First-principles data

formula  symmetry  system  lab value  method  remark  result
Pt  Fm-3m  -  shear modulus 61 GPa (fcc, commercial purity), Young's modulus 171 GPa (298 K, commercially pure), C11 346.7 GPa (single crystal, 300 K), C12 251 GPa (fcc)  DFT-LDA  -  density of states within about 0.2 eV of the Fermi energy 1.710 states/eV per atom; average Fermi velocity 4.517 10⁵ m/s; Hill shear modulus 69.69 GPa; isotropic Young's modulus in the Voigt–Reuss–Hill (VRH) scheme 194.6 GPa; elastic constant C11 387.6 GPa; elastic constant C12 275.5 GPa
MnFe2Si  Fm-3m  -  -  DFT (PBEsol)  -  density of states within about 0.2 eV of the Fermi energy 1.003 states/eV per atom; average Fermi velocity 1.307 10⁵ m/s; spin polarisation in the vicinity of the Fermi level 98.06 %; elastic constant C11 289.3 GPa; elastic constant C12 253.0 GPa; elastic constant C44 185.3 GPa
TaNbC2  P-6m2  +0.8% biaxial strain in the (0001) plane  -  DFT (PBE)  -  density of states within about 0.2 eV of the Fermi energy 0.419 states/eV per atom; average Fermi velocity 6.395 10⁵ m/s
Cr3RuCN3  P3m1, trigonal  on the lattice of Mo3RuCN3  -  DFT (PBE)  -  density of states within about 0.2 eV of the Fermi energy 0.586 states/eV per atom; spin polarisation in the vicinity of the Fermi level 8.37 %; maximum site-projected spin moment 2.034 μB
intermetallic Nb2VRe  P2/m, monoclinic  -  -  DFT (PBEsol)  -  density of states within about 0.2 eV of the Fermi energy 0.748 states/eV per atom; average Fermi velocity 5.109 10⁵ m/s
trigonal BaSi2  P-3m1  -4.5% biaxial strain in the (0001) plane  -  revPBE  -  density of states within about 0.2 eV of the Fermi energy 0.271 states/eV per atom; average Fermi velocity 5.589 10⁵ m/s; energy relative to the unstrained structure 43.13 meV atom⁻¹; average in-plane stress (σ_xx + σ_yy)/2 (tensile > 0) -6.357 GPa
PdPtGe (palladium platinum germanide)  Amm2, orthorhombic  +1.8% shear strain between [010] and [001]  -  PW91  -  density of states within about 0.2 eV of the Fermi energy 0.239 states/eV per atom
CuBi2S4 (copper bismuth sulfide)  -  2D slab, on the lattice of MnBi2S4  -  DFT (PBEsol)  -  density of states within about 0.2 eV of the Fermi energy 0.543 states/eV per atom
intermetallic LaPt5  P6/mmm, hexagonal  +1.6% uniaxial strain along [1-100], other dimensions held  -  optB88-vdW  doubtful  density of states within about 0.2 eV of the Fermi energy 0.776 states/eV per atom
InVCSn  P3m1, trigonal  at 2 GPa  -  DFT (PBE)  -  density of states within about 0.2 eV of the Fermi energy 0.602 states/eV per atom; spin polarisation in the vicinity of the Fermi level 27.11 %; maximum site-projected spin moment 0.250 μB
Cd2Bi  P6/mmm  -  -  LAK  doubtful  density of states within about 0.2 eV of the Fermi energy 0.462 states/eV per atom
ordered Hg1.5Cd1.5Sb2  P-42m, tetragonal  at 6 GPa  -  SCAN  doubtful  density of states within about 0.2 eV of the Fermi energy 0.273 states/eV per atom
ordered NiGe0.25Si0.75  R3, rhombohedral  -  -  LDA (VWN)  -  density of states within about 0.2 eV of the Fermi energy 0.337 states/eV per atom
A15 Nb3Si  Pm-3n, cubic  -  -  DFT (PBE)  -  density of states within about 0.2 eV of the Fermi energy 1.348 states/eV per atom
intermetallic HfZn2Al  P4/mmm, tetragonal  -  -  DFT (PBEsol)  -  density of states within about 0.2 eV of the Fermi energy 0.298 states/eV per atom; average Fermi velocity 6.863 10⁵ m/s; Hill shear modulus 76.15 GPa; isotropic Young's modulus in the Voigt–Reuss–Hill (VRH) scheme 187.4 GPa; elastic constant C11 200.2 GPa; elastic constant C12 74.26 GPa
β-MoGe2  I4/mmm  at 3 GPa  -  WC+SOC  -  density of states within about 0.2 eV of the Fermi energy 0.227 states/eV per atom; average Fermi velocity 4.012 10⁵ m/s
HfMoN2 (hafnium molybdenum nitride)  P-3m1, trigonal  -  -  DFT (r2SCAN)  -  density of states within about 0.2 eV of the Fermi energy 0.311 states/eV per atom
NbWS4 (niobium tungsten sulfide)  P-6m2, hexagonal  -  -  rVV10  -  density of states within about 0.2 eV of the Fermi energy 0.459 states/eV per atom; Hill shear modulus 30.41 GPa; isotropic Young's modulus in the Voigt–Reuss–Hill (VRH) scheme 77.50 GPa; elastic constant C11 192.9 GPa; elastic constant C12 58.99 GPa; elastic constant C13 11.44 GPa
La2Co2O3Se2  I4/mmm, tetragonal  spins ferromagnetic  -  DFT (PBEsol)  doubtful  density of states within about 0.2 eV of the Fermi energy 0.609 states/eV per atom; spin polarisation in the vicinity of the Fermi level -28.38 %
intermetallic CoCu3  R-3m, rhombohedral  -4.5% biaxial strain in the (11-20) plane  -  vdW-DF2  -  density of states within about 0.2 eV of the Fermi energy 0.661 states/eV per atom; average Fermi velocity 4.231 10⁵ m/s; spin polarisation in the vicinity of the Fermi level -54.36 %; maximum site-projected spin moment 1.644 μB; energy relative to the unstrained structure 35.38 meV atom⁻¹; average in-plane stress (σ_xx + σ_yy)/2 (tensile > 0) -9.902 GPa
L10 PtMn  -  -0.5% biaxial strain in the (110) plane  unstrained PtMn (tetragonal, P4/mmm): ordered moment 4.3 μB (for Mn, 290 K)  optB88-vdW  not the ground state  density of states within about 0.2 eV of the Fermi energy 0.511 states/eV per atom; average Fermi velocity 5.239 10⁵ m/s; spin polarisation in the vicinity of the Fermi level -34.29 %; maximum site-projected spin moment 3.786 μB; energy relative to the unstrained structure 0.590 meV atom⁻¹; average in-plane stress (σ_xx + σ_yy)/2 (tensile > 0) -1.293 GPa
TiPtSe4 (titanium platinum selenide)  P-3m1, trigonal  +1% biaxial strain in the (0001) plane  -  rev-vdW-DF2  -  density of states within about 0.2 eV of the Fermi energy 0.309 states/eV per atom; energy relative to the unstrained structure 1.853 meV atom⁻¹; average in-plane stress (σ_xx + σ_yy)/2 (tensile > 0) 1.412 GPa
CoNiAs2 (cobalt nickel arsenide)  P-3m1, trigonal  -0.8% uniaxial strain along [11-20]  -  DFT (r2SCAN)  -  density of states within about 0.2 eV of the Fermi energy 0.638 states/eV per atom; average Fermi velocity 4.500 10⁵ m/s
intermetallic PtAuSn2  P-3m1, trigonal  -  -  BLYP  -  density of states within about 0.2 eV of the Fermi energy 0.443 states/eV per atom; average Fermi velocity 7.118 10⁵ m/s